DFT results

Q: What does r2SCAN on HSE06 geometries give for the C_Si-C_Si complex in quartz (silica) (P3₂21) (charge +1, spin 1/2, about C1 symmetry, nucleus: C with 3 O at 1.27 to 1.28 Å, part of the defect, 3.99 Å from the atom with the most spin)?
A: The Voronoi atomic spin population ρ is 0.000 electrons.

Task: estimate the PBE0-D3(BJ)//ωB97X-D3(BJ) result for the gas-phase dissociative ionization e⁻ + GeMe2Br2 → GeMe2Br⁺ + Br + 2 e⁻ (remark: not checked against measurements).
Answer: 0 K thermochemical limit for the reaction 10.47 eV